Within r²SCAN, MnMg4N4 [P-1, No. 2] is found to have a pressure coefficient of the band gap dE_g/dP of 3.4 meV/GPa, a calculated V(dE_g/dV) of -0.45 eV, a calculated aV (lowest direct gap) of 0.15 eV, a volume dependence of the magnetic moment, ∂ln m/∂ln V of 0.39 and a B of 132 GPa.
Within r2SCAN+rVV10, HfP2S8 [P-4n2, No. 118] is found to have a pressure coefficient of the band gap dE_g/dP of -181 meV/GPa, a calculated V(dE_g/dV) of 2.85 eV, a calculated aV (lowest direct gap) of 2.84 eV and a B of 15.7 GPa.